Computed values

formula & case & method & d_min(Sc-Al) [Å] & nearest-neighbour Sc–Sc spacing (minimum) [Å] & Bader charge on the scandium solute [e] & normal expansion relative to the clean grain boundary [Å] \\
\hline
Sc substituting for Al at the Σ11 (113)[1-10] symmetric tilt grain boundary in L12 Al3Sc & 1.81 solute atoms per nm² & DFT-r2SCAN & 2.86 & 3.08 & 1.29 & 0.11 \\